Simulation summary

compound, space group, theory, result
tetragonal Sc2Ir5InSi2, #127, DFT-r2SCAN, closest Ir–Si contact distance 2.38 Å; closest Sc–Si contact distance 2.70 Å; closest Ir–In contact distance 2.76 Å
hexagonal Y3RhAl3Ge2, #189, DFT-r2SCAN, closest Rh–Al contact distance 2.65 Å; closest Al–Ge contact distance 2.75 Å; closest Y–Rh contact distance 2.87 Å
monoclinic RbNaTe5, #8, r2SCAN+rVV10, first-neighbor distance r(Te–Te) 2.79 Å; closest Na–Te contact distance 3.34 Å; closest Rb–Te contact distance 3.58 Å
tetragonal BaSr4Nb5O15, #123, DFT-r2SCAN, closest Nb–O contact distance 2.01 Å; closest Sr–O contact distance 2.82 Å; closest Ba–O contact distance 2.86 Å
monoclinic Ca3DyAs3, #9, r2SCAN+rVV10, closest Dy–As contact distance 2.84 Å; closest Ca–As contact distance 2.90 Å
tetragonal La2PdZn4Ge3, #115, DFT-r2SCAN, closest Zn–Ge contact distance 2.48 Å; closest Pd–Zn contact distance 2.53 Å; closest La–Ge contact distance 3.27 Å
monoclinic Zr4Ti2In3C3, #15, DFT-r2SCAN, closest Ti–C contact distance 2.15 Å; closest Zr–C contact distance 2.27 Å; first-neighbor distance r(In–In) 3.09 Å
tetragonal Mg2CuAu9, #123, DFT-r2SCAN, first-neighbor distance r(Au–Au) 2.84 Å; closest Cu–Au contact distance 2.84 Å; closest Mg–Au contact distance 2.88 Å
monoclinic NaOsAsO6, #5, DFT-r2SCAN, closest As–O contact distance 1.78 Å; closest Os–O contact distance 1.84 Å; closest Na–O contact distance 2.38 Å
monoclinic V2W4Al3C3, #15, DFT-r2SCAN, closest V–C contact distance 2.03 Å; closest W–C contact distance 2.09 Å; closest W–Al contact distance 2.75 Å
monoclinic NpICl3, #11, r2SCAN+rVV10, closest Np–Cl contact distance 2.49 Å; closest Np–I contact distance 2.90 Å
tetragonal Mn3Ni12Ag, #123, DFT-r2SCAN, closest Mn–Ni contact distance 2.50 Å; first-neighbor distance r(Ni–Ni) 2.50 Å; closest Ni–Ag contact distance 2.53 Å
monoclinic Gd4Se3S4, #12, r2SCAN+rVV10, first-neighbor distance r(Se–Se) 2.39 Å; closest Gd–S contact distance 2.71 Å; closest Gd–Se contact distance 2.91 Å
orthorhombic Ru3Ir5, #65, DFT-r2SCAN, closest Ru–Ir contact distance 2.69 Å; first-neighbor distance r(Ru–Ru) 2.69 Å; first-neighbor distance r(Ir–Ir) 2.70 Å
orthorhombic CrMn2B4, #71, DFT-r2SCAN, first-neighbor distance r(B–B) 1.70 Å; closest Mn–B contact distance 2.14 Å; closest Cr–B contact distance 2.28 Å
La2Al3Ge2, C2/m, DFT-r2SCAN, first-neighbor distance r(Ge–Ge) 2.62 Å; closest Al–Ge contact distance 2.75 Å; closest La–Ge contact distance 3.05 Å
tetragonal Gd2ThMg, #123, DFT-r2SCAN, closest Gd–Mg contact distance 3.37 Å; closest Gd–Th contact distance 3.51 Å
monoclinic La6As3TeSe2, #12, r2SCAN+rVV10, closest La–As contact distance 2.99 Å; closest La–Se contact distance 3.11 Å; closest La–Te contact distance 3.21 Å
Dy4Te3S4, C2/m, r2SCAN+rVV10, closest Dy–S contact distance 2.67 Å; first-neighbor distance r(Te–Te) 2.80 Å; closest Dy–Te contact distance 3.08 Å
hexagonal Ba3Sr3Ag2In, #189, DFT-r2SCAN, closest Sr–Ag contact distance 3.32 Å; closest Sr–In contact distance 3.58 Å; closest Ba–In contact distance 3.60 Å
HfZrCoNi, Amm2, DFT-r2SCAN, closest Co–Ni contact distance 2.64 Å; closest Hf–Ni contact distance 2.66 Å; closest Zr–Co contact distance 2.66 Å
cubic Cs2TlTcCl6, #225, r2SCAN+rVV10, closest Tc–Cl contact distance 2.40 Å; closest Tl–Cl contact distance 2.97 Å; closest Cs–Cl contact distance 3.80 Å
monoclinic Fe5Co3, #10, DFT-r2SCAN, closest Fe–Co contact distance 2.43 Å
monoclinic Ag3Zn6Ga2, #12, DFT-r2SCAN, closest Zn–Ga contact distance 2.50 Å; closest Ag–Zn contact distance 2.63 Å; first-neighbor distance r(Zn–Zn) 2.67 Å
orthorhombic LiTa2SbO8, #65, DFT-r2SCAN, closest Ta–O contact distance 1.94 Å; closest Sb–O contact distance 1.96 Å; closest Li–O contact distance 2.10 Å
ZrRh4Sn3, I4/mmm, DFT-r2SCAN, closest Rh–Sn contact distance 2.80 Å; closest Zr–Rh contact distance 2.81 Å
tetragonal SrAg2Ga2, #129, DFT-r2SCAN, closest Ag–Ga contact distance 2.62 Å; closest Sr–Ag contact distance 3.42 Å
tetragonal CsNaPdH2, #107, DFT-r2SCAN, closest Pd–H contact distance 1.66 Å; closest Na–H contact distance 2.87 Å; closest Cs–H contact distance 2.92 Å
orthorhombic Pb2CdCl6, #58, r2SCAN+rVV10, closest Cd–Cl contact distance 2.64 Å; closest Pb–Cl contact distance 2.87 Å
monoclinic Ba3HfP3, #14, r2SCAN+rVV10, closest Hf–P contact distance 2.48 Å; closest Ba–P contact distance 3.12 Å
hexagonal HfCuIn, #186, DFT-r2SCAN, closest Cu–In contact distance 2.61 Å; closest Hf–Cu contact distance 2.78 Å
tetragonal Ca2Ni3ZnGe4, #115, DFT-r2SCAN, closest Ni–Ge contact distance 2.36 Å; closest Zn–Ge contact distance 2.48 Å; closest Ca–Ge contact distance 3.10 Å